DFT results

SrPaBr6 (space group No. 15) by r²SCAN+rVV10 => average volume of strontium atoms by Bader partitioning 19.6 Å3, average volume of protactinium atoms by Bader partitioning 20.7 Å3, average volume of bromine atoms by Bader partitioning 42.5 Å3
BaGdAgSe2S (space group No. 63) by r²SCAN+rVV10 => average volume of silver atoms by Bader partitioning 19.7 Å3, average volume of barium atoms by Bader partitioning 26.5 Å3, average volume of gadolinium atoms by Bader partitioning 17.0 Å3, average volume of selenium atoms by Bader partitioning 33.0 Å3, average volume of sulfur atoms by Bader partitioning 26.1 Å3